Relaxed structures from a DFT study of the reaction HI* → H* + I* on Ni/Si-terminated NiSi(111) precovered with 6.0 I per nm²

They can include metastable forms and reference structures, such as a clean host or a free molecule. Learned potentials proposed many of the starting structures, and made any amorphous part.

A slab (I7Ni42Si48), relaxed in rev-vdW-DF2 with the first 51 atoms held:
97
Lattice="12.2077 0 0 -3.6401 9.4845 0 0 0 27.5" pbc="T T F"
Si 10.925 0.632 6
Si 5.643 3.794 6
Si 0.36 6.955 6
Ni 10.224 2.833 6.214
Ni 4.942 5.995 6.214
Ni -0.341 9.156 6.214
Si 5.426 0.475 6.349
Si 0.144 3.637 6.349
Si 7.069 6.798 6.349
Si 1.746 1.488 6.425
Si 8.671 4.65 6.425
Si 3.389 7.811 6.425
Ni 3.874 2.291 6.56
Ni -1.409 5.453 6.56
Ni 5.516 8.614 6.56
Si 8.455 1.331 6.774
Si 3.172 4.492 6.774
Si -2.11 7.654 6.774
Ni 6.365 2.25 7.511
Ni 1.083 5.412 7.511
Ni 8.008 8.573 7.511
Ni -0.119 1.743 7.78
Ni 6.806 4.905 7.78
Ni 1.523 8.066 7.78
Si 9.998 2.662 8.517
Si 4.716 5.824 8.517
Si -0.567 8.985 8.517
Ni 2.372 1.702 8.731
Ni 9.297 4.863 8.731
Ni 4.015 8.025 8.731
Si 6.102 0.357 8.942
Si 4.499 2.505 8.866
Si 0.82 3.518 8.942
Si -0.783 5.667 8.866
Si 7.745 6.68 8.942
Si 6.142 8.828 8.866
Ni 8.229 1.16 9.077
Ni 2.947 4.321 9.077
Ni -2.336 7.483 9.077
Si 0.603 0.2 9.291
Si 7.528 3.361 9.291
Si 2.246 6.522 9.291
Ni 10.721 1.119 10.028
Ni 5.438 4.28 10.028
Ni 0.156 7.441 10.028
Ni 4.236 0.612 10.296
Ni -1.046 3.773 10.296
Ni 5.879 6.934 10.296
Si 2.147 1.531 11.033
Si 9.072 4.692 11.033
Si 3.789 7.854 11.033
Ni 6.724 0.583 11.247
Ni 8.356 6.911 11.195
Ni 1.414 3.713 11.251
Si 8.865 1.415 11.384
Si 5.152 2.401 11.39
Si 3.568 4.532 11.408
Si -1.713 7.694 11.396
Si 6.801 8.717 11.435
Si -0.113 5.545 11.453
Ni 2.045 6.313 11.531
Ni 7.306 3.206 11.599
Ni -3.255 9.482 11.566
Si -0.367 2.229 11.83
Si 6.617 5.404 11.788
Si 1.323 8.53 11.817
Ni 9.748 3.188 12.673
Ni 4.452 6.275 12.701
Ni -0.845 9.467 12.668
Ni 3.267 2.673 12.822
Ni -2.006 5.818 12.837
Ni 4.933 8.959 12.809
Si 8.148 6.61 13.531
Si 6.559 0.292 13.586
Ni 5.734 2.505 13.568
Ni 0.521 5.761 13.632
Ni 7.405 8.877 13.624
Si 1.262 3.523 13.655
Si 0.926 0.467 13.844
Si 2.573 6.622 13.871
Si 9.432 1.221 14.003
Si 7.828 3.081 14.008
Ni 6.416 5.027 13.976
Si -1.008 7.488 13.977
Ni -0.598 2.053 14.096
Si 4.241 4.283 14.139
Ni 1.109 8.312 14.07
Si 4.183 1.054 14.178
Si -1.093 4.31 14.33
Si 5.79 7.333 14.277
I -2.517 8.316 16.086
I 7.482 4.346 16.302
I 10.523 1.401 16.424
I 4.585 0.123 16.539
I 3.296 4.075 16.52
I 4.991 7.57 16.651
I -0.824 5.036 16.761
